Simulation summary

At the DFT-r2SCAN level, NiPdCuSn (#216) shows a mean Bader charge on nickel atoms of -0.15 e, a mean Bader charge on palladium atoms of -0.57 e, a mean Bader charge on copper atoms of 0.13 e and a mean Bader charge on tin atoms of 0.59 e.
At the DFT-r2SCAN level, YbTcIrSi2 (#119) shows a first-neighbor distance r(Ir–Si) of 2.38 Å, a first-neighbor distance r(Tc–Si) of 2.38 Å and a first-neighbor distance r(Yb–Tc) of 3.18 Å.